First-principles data

| formula | method | remark | log10 k<sub>uni</sub> (s⁻¹) in the high-pressure limit at 200 °C | log10 k<sub>uni</sub> (s⁻¹) in the high-pressure limit at 300 °C | log10 k<sub>uni</sub> (s⁻¹) in the high-pressure limit at 400 °C |
|---|---|---|---|---|---|
| the gas-phase reaction AlH2(NEt2) → AlH + HNEt2 | transition-state theory on PBE0-D3(BJ) | not checked against measurements | -16.0 | -10.8 | -7.2 |
| the gas-phase reaction TiCl3(NEt2) → TiHCl3 + EtN=CHMe | transition-state theory on CCSD(T)//PBE0-D3(BJ) | not checked against measurements; the saddle lies below the separated products | -9.4 | -5.5 | -2.7 |
| gas-phase reaction Zr(OMe)3(OEt) → ZrH(OMe)3 + MeCHO | transition-state theory on ωB97M-V | not checked against measurements; the saddle lies below the separated products | -9.4 | -5.4 | -2.5 |
| gas-phase reaction Ge(OEt)4 → Ge(OH)(OEt)3 + C2H4 | transition-state theory on PBE0-D3(BJ) | not checked against measurements | -14.0 | -9.1 | -5.6 |
| gas-phase reaction Ga(OEt) → GaH + MeCHO | transition-state theory on ωB97M-V//PBE0-D3(BJ) | not checked against measurements; the saddle lies below the separated products | -4.0 | -0.7 | 1.6 |
| gas-phase reaction ZrCl3(OiPr) → ZrHCl3 + Me2CO | transition-state theory on ωB97M(2)//PBE0-D3(BJ) | not checked against measurements; the saddle lies below the separated products; a structure keeps a stray imaginary mode | -10.8 | -5.7 | -2.1 |
| gas-phase reaction V(OiPr)4 → V(OH)(OiPr)3 + propene | transition-state theory on ωB97M(2)//PBE0-D3(BJ) | not checked against measurements | -13.4 | -8.6 | -5.2 |
| the gas-phase reaction TaO(NMe2)3 → Ta(O)H(NMe2)2 + MeN=CH2 | transition-state theory on ωB97M-V//PBE0-D3(BJ) | not checked against measurements | -8.4 | -4.6 | -1.9 |